First-principles data

Zn solute at the (10-12)[1-210] symmetrical tilt grain boundary in hcp Ru, Γ = 1/0.69 atoms/nm² by r2SCAN (remark: not checked against measurements) → surface binding energy of the solute relative to a substitutional site in bulk Ru, negative for binding, at the most stable site on either fracture surface -1.72 eV